| formula | space group | system | method | magnetic moment [μB per atom] |
|---|---|---|---|---|
| V₅Hg₃B | P6₃/mcm | - | PBE | 0.00 |
| Fe₂CoNi | P2/m | uniaxial strain ∥ [010]: +1% | LDA | 1.93 |
| cubic perovskite KFeF₃ | - | - | PBE | 0.80 |
| NbV₃O₈ | Cmmm | [001], [100] shear strain component = +6.75% | LDA | 0.33 |